Computed values

Crystal  System  Method  Remark  Result
bare monoclinic HfO2(-111)  Cl atom (bonded to Mo, and to Hf of the surface; one of 2 alike) of intact adsorbed MoO2Cl2, coverage 0.76 per nm²  PBEsol ΔSCF on r²SCAN+rVV10 geometries  its lab check passed, but had no case like this  core-level Cl 2p3/2 binding energy (from the vacuum level of the adsorbate-free surface, calibrated to one measured line) 203.93 eV
clean NiSi(010) (Pnma setting, b the shortest axis)  Cl atom (bonded to Si of the surface) of reacted MoOCl4 (split into Cl3MoO (on Ni and Si) and Cl (on Si)), coverage 0.89 per nm²  r²SCAN ΔSCF on r²SCAN+rVV10 geometries  its lab check passed, but had no case like this; the thin slab distorts; the surface is metastable, as it has a lower form; other products may be lower  core-level Cl 2p3/2 binding energy (from the Fermi level, calibrated to one measured line) 198.38 eV
α-cristobalite SiO2(101) with 4.9 single silanols per nm²  Cl atom (in C3H7Cl2Si; bonded to Si; accepting an H bond from O; one of 2 alike) of the adsorbed product of the step O-H* + Si(nPr)Cl3 → O-Si(nPr)Cl2* + HCl, coverage 0.61 per nm²  HSE06 ΔSCF on r²SCAN+rVV10 geometries  its lab check passed, but had no case like this; the product may have lower forms  core-level Cl 2p3/2 binding energy (from the vacuum level of the adsorbate-free surface, calibrated to one measured line) 205.76 eV
pristine (10-10) facet of β-phase Si3N4  Cl atom (in Cl2Hf; bonded to Hf, and to Si of the surface) of reacted HfCl4 (split into Cl2Hf (on N and Si) and 2 × Cl (on Si)), coverage 0.76 per nm²  HSE06 ΔSCF on r²SCAN+rVV10 geometries  its lab check passed, but had no case like this; other products may be lower  core-level Cl 2p3/2 binding energy (from the vacuum level of the adsorbate-free surface, calibrated to one measured line) 206.50 eV
Si(100)-(2×1) with every dimer capped by one OH and one H, the OH groups aligned on one side of the row  Cl atom (in AlCl; bonded to Al) of the adsorbed product of the step O-H* + O-AlCl2* → (O)2AlCl* + HCl (earlier: AlCl3 monomer binds at O-H and loses Cl as HCl), coverage 0.85 per nm²  HSE06 ΔSCF on r²SCAN+rVV10 geometries  its lab check passed, but had no case like this; the product may have lower forms  core-level Cl 2p3/2 binding energy (from the vacuum level of the adsorbate-free surface, calibrated to one measured line) 204.78 eV
adsorbate-free Ru(0001)  Cl atom (in Cl2Si; bonded to Si, and to Ru of the surface) of reacted Si2Cl6 (split into ClSi (on Ru), 3 × Cl (on Ru) and Cl2Si (on Ru)), coverage 0.99 per nm²  RPBE ΔSCF on r²SCAN+rVV10 geometries  its lab check passed, but had no case like this; other products may be lower  core-level Cl 2p3/2 binding energy (from the Fermi level, calibrated to one measured line) 199.06 eV
clean α-Al2O3(0001) slab  Cl atom (in Cl4Mo; bonded to Mo, and to Al of the surface; Cl-Mo 2.55 Å, Cl-surface Al 2.23 Å) of the adsorbed product of the step MoCl5 → MoCl4* + Cl*, coverage 0.73 per nm²  r²SCAN ΔSCF on r²SCAN+rVV10 geometries  its lab check passed, but had no case like this; the product may have lower forms  core-level Cl 2p3/2 binding energy (from the vacuum level of the adsorbate-free surface, calibrated to one measured line) 204.66 eV
adsorbate-free Mo(110)  Cl atom (in Cl3Ti; bonded to Ti, and to 2 Mo of the surface; Cl-Ti 2.48 Å, Cl-surface Mo 2.61 Å) of the adsorbed product of the step TiCl4 → TiCl3* + Cl*, coverage 0.89 per nm²  PBEsol ΔSCF on r²SCAN+rVV10 geometries  its lab check passed, but had no case like this; the product may have lower forms  core-level Cl 2p3/2 binding energy (from the Fermi level, calibrated to one measured line) 199.67 eV
RuAl(110) (clean surface)  Cl atom (bonded to Si, and to Ru of the surface; one of 2 alike) of intact adsorbed SiCl4, coverage 1.00 per nm²  RPBE ΔSCF on r²SCAN+rVV10 geometries  its lab check passed, but had no case like this; at best metastable, as a reacted form is lower  core-level Cl 2p3/2 binding energy (from the Fermi level, calibrated to one measured line) 200.62 eV
clean monoclinic ZrO2(-111) surface  Cl atom (bonded to 2 Zr of the surface) of reacted AlCl3 (split into AlCl2 (on O and Zr) and Cl (on Zr)), coverage 0.75 per nm²  PBEsol ΔSCF on r²SCAN+rVV10 geometries  its lab check passed, but had no case like this; other products may be lower  core-level Cl 2p3/2 binding energy (from the vacuum level of the adsorbate-free surface, calibrated to one measured line) 203.33 eV
GaAs(110) (clean surface)  Cl atom (bonded to Ga of the surface) of reacted SiCl4 (split into Cl3Si (on As) and Cl (on Ga)), coverage 0.74 per nm²  HSE06 ΔSCF on r²SCAN+rVV10 geometries  its lab check passed, but had no case like this; other products may be lower  core-level Cl 2p3/2 binding energy (from the vacuum level of the adsorbate-free surface, calibrated to one measured line) 202.82 eV
clean CoSi2(111) with the surface stacking sequence Si/Co/Si  Cl atom (bonded to Si of the surface) of reacted MoCl5 (split into Cl3Mo (on Co and Si), Cl (on Co and Si) and Cl (on Si)), coverage 0.91 per nm²  RPBE ΔSCF on r²SCAN+rVV10 geometries  its lab check passed, but had no case like this; other products may be lower  core-level Cl 2p3/2 binding energy (from the Fermi level, calibrated to one measured line) 198.33 eV
adsorbate-free W(110)  Cl atom (in Cl3Hf; bonded to Hf, and to W of the surface; one of 2 alike) of the adsorbed product of the step HfCl4 → HfCl3* + Cl*, coverage 0.88 per nm²  r²SCAN ΔSCF on r²SCAN+rVV10 geometries  its lab check passed, but had no case like this; the product may have lower forms  core-level Cl 2p3/2 binding energy (from the Fermi level, calibrated to one measured line) 199.14 eV
Ir(111), with a quarter layer of O in fcc hollows (2×2)  Cl atom (in Cl5W; bonded to W; Cl-W 2.25 Å; one of 2 alike) of reacted WCl6 (split into Cl5W (on Ir and O) and Cl (on Ir)), coverage 0.98 per nm²  RPBE ΔSCF on r²SCAN+rVV10 geometries  its lab check passed, but had no case like this; other products may be lower  core-level Cl 2p3/2 binding energy (from the Fermi level, calibrated to one measured line) 198.10 eV
TiN(001)/a-HfO2/TiN(001) stack with 5.2 extra O atoms per nm²  added Cl atom (bonded to 1 Ti at 2.42 Å and 2 Hf at 2.76 to 2.99 Å; 2.3 Å into the amorphous HfO2 from the electrode's outer plane) at Cl on O's site (2.3 Å into the amorphous HfO2 from the electrode's outer plane) in a stack  r²SCAN ΔSCF  atoms' shifts narrowly missed their lab check; one small model of the interface; the stack has a lower, rebuilt form; the oxide's binding energies are probably too high  core-level Cl 2p3/2 binding energy (from the Fermi level, calibrated to one measured line) 198.43 eV